DFT results

| Compound | Case | Functional | Remark | Result |
|---|---|---|---|---|
| Al(111) with 0.9×10¹⁴ cm⁻² H adsorbed on the terrace | etch step *AlH + *H → AlH2(g) (the Al is an adatom, and takes H from the terrace), surface unit cell of 1.10 nm² | r2SCAN+rVV10 | not checked against measurements; the open-shell product is less sure | desorption energy (E_des) of the gas-phase product 2.48 eV |
| hydroxylated wurtzite ZnO(10-10), with 3.0 terminal OH, 3.0 bridging OH and 3.0 H2O per nm² | reaction O-H* + Hf(NEtMe)4 → O-Hf(NEtMe)3* + HNEtMe (first ligand exchange), surface cell area 1.34 nm² | r2SCAN+rVV10 | not checked against measurements; includes a rearrangement after desorption | E_des of the gaseous product -0.16 eV |
| H-covered InP(001)-2×2 | reaction Ga(C2H5)3(g) + H* → Ga(C2H5)2* + C2H6(g) (exchange with a surface group; the molecule's C atom bonds to the surface group's H atom, and the rest of the molecule stays on the surface) at a surface P atom, one H on each dimer, 1.39 nm² cell | ωB97M-V//r2SCAN+rVV10 | not checked against measurements; includes a rearrangement after desorption | E_des of the gaseous product -0.05 eV |
| Ru(0001) with 4.0×10¹⁴ cm⁻² Cl adsorbed on the terrace | etch step *RuO3 + *Cl → RuO3Cl(g) (the Ru is an adatom, and takes Cl from the terrace), surface unit cell of 1.01 nm² | RPBE//r2SCAN+rVV10 | not checked against measurements; the open-shell product is less sure; the product is barely a minimum | desorption energy (E_des) of the gas-phase product 3.11 eV |
| β-Si3N4(0001) with 6.0 F and 6.0 NH per nm² | etch step (*N)SiF3 + CHF3(g) → *N(CHF2) + SiF4(g) (CHF3 breaking the last Si-N back bond; once the site has reacted with 2 HF), 1.50 nm² cell | ωB97M-V//r2SCAN+rVV10 with a CCSD(T) cluster correction | not checked against measurements; a better way to the gas may need less | desorption energy (E_des) of the gas-phase product 0.33 eV |
| TMS-capped α-cristobalite SiO2(101) (2.4 OTMS/nm², 2.4 OH/nm²) | etch step (*O)Si(CH3)3 + FNO(g) → (*O)SiF(CH3)2 + CH3(NO)(g) (FNO replacing CH3), surface unit cell of 1.63 nm² | RPBE//r2SCAN+rVV10 | not checked against measurements; a better way to the gas may need less; a structure isn't fully relaxed | desorption energy (E_des) of the gas-phase product -0.16 eV |
| hydroxylated HfO2 (monoclinic) (-111), 2.3 terminal + 2.3 bridging OH/nm^2 | reaction O-H* + MoF6 → O-MoF5* + HF (first ligand exchange), surface cell area 1.31 nm² | RPBE//r2SCAN+rVV10 | not checked against measurements; includes a rearrangement after desorption; other bonds change too | E_des of the gaseous product -0.68 eV |
| Si(111), with one H on each top Si atom | etch step (*Si)3Si• + ClF3(g) → (*Si)3SiF + ClF2(g) (the dangling bond taking F from ClF3), 1.15 nm² cell | HSE06-D3(BJ)//r2SCAN+rVV10 | not checked against measurements; includes a rearrangement after desorption; other bonds change too | desorption energy of the gas-phase product -0.36 eV |
| hydroxyl-covered β-Ga2O3(010) surface bearing 5.8 terminal and 5.8 bridging OH groups nm⁻² | reaction O-H* + Sn(tBu)(NMe2)3 → O-Sn(tBu)(NMe2)2* + HNMe2 (first ligand exchange), surface cell area 1.37 nm² | RPBE//r2SCAN+rVV10 | not checked against measurements; includes a rearrangement after desorption; other bonds change too | E_des of the gaseous product -0.99 eV |
| bare NiO(100) | etch step *Ni + *OH + HBr(g) → *Ni-Br + H2O(g) (HBr turning OH into H2O; once the site has reacted with 1 HBr), 1.38 nm² cell | HSE06-D3(BJ)//r2SCAN+rVV10 | not checked against measurements; includes a rearrangement after desorption; no Hubbard U | desorption energy (E_des) of the gas-phase product -0.19 eV |
| Ta(110) with 0.8×10¹⁴ cm⁻² Cl adsorbed on the terrace | etch step *TaCl4 + *Cl → TaCl5(g) (the Ta is an adatom, and takes Cl from the terrace), surface unit cell of 1.23 nm² | r2SCAN+rVV10 | not checked against measurements; its electronic state is in doubt | E_des (from the most stable adsorbed form found) 5.72 eV |
| otherwise H-covered Ge(001)-2×1 | reaction GeH3* + H* → GeH2* + H2(g) (elimination from an adsorbed fragment; the group's H leaves with the other site's H) at neighbouring atoms of two dimers in one row (Ge-GeH3 and Ge-H), 2.56 nm² cell | rev-vdW-DF2//r2SCAN+rVV10 | not checked against measurements; includes a rearrangement after desorption | E_des of the gaseous product -1.10 eV |
| H-covered Al0.25Ga0.75N(000-1) | reaction Mg(C5H5)2(g) + H* → MgC5H5* + C5H6(g) (exchange with a surface group; the molecule's C atom bonds to the surface group's H atom, and the rest of the molecule stays on the surface) at a surface N atom, H on three top atoms in four, 1.04 nm² cell | HSE06-D3(BJ)//r2SCAN+rVV10 | not checked against measurements; includes a rearrangement after desorption; one random arrangement of the alloy | E_des of the gaseous product -0.33 eV |
| Mo(110) with 3.6×10¹⁴ cm⁻² F adsorbed on the terrace | etch step *MoF3 + *F → MoF4(g) (the Mo is an adatom, and takes F from the terrace), surface unit cell of 1.12 nm² | r2SCAN+rVV10 | not checked against measurements; a structure isn't fully relaxed; the open-shell product is less sure | desorption energy (E_des) of the gas-phase product 4.21 eV; E_des (from the most stable adsorbed form found) 4.72 eV |
| Si0.5Ge0.5(100)-(2×1), with one Cl on each dimer atom | etch step (*Ge)(*Si)SiCl2 → the surface without it + SiCl2(g) (SiCl2 leaving; once the site has reacted with 1 HCl), 1.22 nm² cell | HSE06-D3(BJ)//r2SCAN+rVV10 | r2SCAN+rVV10 missed its lab check on desorption; includes the strain of a crowded layer; one random arrangement of the alloy; the product is barely a minimum | desorption energy (E_des) of the gas-phase product 0.91 eV |
| hydroxylated hexagonal-phase La2O3 (0001) (OH coverage = 10.0 nm⁻²) | reaction O-H* + Ta(NtBu)(NEt2)3 → O-Ta(NtBu)(NEt2)2* + HNEt2 (first ligand exchange), surface cell area 1.20 nm² | r2SCAN+rVV10 | not checked against measurements; includes a rearrangement after desorption | E_des of the gaseous product -0.55 eV |
| hydroxylated monoclinic ZrO2(001), with 7.5 bridging OH per nm² | etch step *Zr + *OH + HF(g) → *Zr-F + H2O(g) (HF turning OH into H2O), 1.07 nm² cell | HSE06-D3(BJ)//r2SCAN+rVV10 | not checked against measurements; a better way to the gas may need less | desorption energy (E_des) of the gas-phase product 0.54 eV |
| clean AlN(10-10) surface | etch step *NH2 + *NH → *N + NH3(g) (NH3 forming from NH2 and a neighbouring NH; once the site has reacted with 3 HCl), surface unit cell of 0.93 nm² | HSE06-D3(BJ)//r2SCAN+rVV10 | not checked against measurements; a better way to the gas may need less | desorption energy (E_des) of the gas-phase product 1.72 eV |
| Co(0001) with 7.1 Cl per nm² on its terrace | etch step *CoCl + *Cl → CoCl2(g) (the Co is an adatom, and takes Cl from the terrace), 0.84 nm² cell | rev-vdW-DF2//r2SCAN+rVV10 | not checked against measurements; the open-shell product is less sure; the product is barely a minimum | desorption energy (E_des) of the gas-phase product 2.02 eV |
| adsorbate-free rutile-type TiO2(110) | etch step *Ti + *OH + HCl(g) → *Ti-Cl + H2O(g) (HCl turning OH into H2O; once the site has reacted with 1 HCl), surface unit cell of 1.15 nm² | HSE06-D3(BJ)//r2SCAN+rVV10 | not checked against measurements; a better way to the gas may need less; sensitive to the slab's thickness | desorption energy (E_des) of the gas-phase product 1.86 eV |
| hydroxylated α-Al2O3(0001) with 15.3 bridging OH/nm² | reaction O-H* + RuCp2 → O-Ru(C5H5)* + CpH (first ligand exchange), surface cell area 1.37 nm² | RPBE//r2SCAN+rVV10 | not checked against measurements; includes a rearrangement after desorption | E_des of the gaseous product -1.79 eV |
| Re(0001) with 3.8×10¹⁴ cm⁻² F adsorbed on the terrace | etch step *ReF3 + *F → ReF4(g) (the Re is an adatom, and takes F from the terrace), surface unit cell of 1.05 nm² | rev-vdW-DF2//r2SCAN+rVV10 | not checked against measurements; the open-shell product is less sure; the path was followed in a higher electronic state | desorption energy (E_des) of the gas-phase product 3.73 eV |
| pristine GaN(10-10) | etch step (*N)2(*NCl)GaCl → the surface without it + GaCl(g) (GaCl leaving; once the site has reacted with 1 Cl2), 0.99 nm² supercell | rev-vdW-DF2//r2SCAN+rVV10 | not checked against measurements; the product is barely a minimum | desorption energy of the gas-phase product 2.57 eV |
| otherwise clean silicon(001)-2×1 with one phosphorus atom in the nearest like top site not bonded to the site | reaction H* + H* → H2(g) (recombinative desorption) at neighbouring atoms of two dimers in one row (Si-H and Si-H), surface cell area 2.36 nm² | r2SCAN+rVV10 | not checked against measurements; a bare dimer is flat rather than buckled in some state; includes a rearrangement after desorption | E_des of the gaseous product -0.10 eV |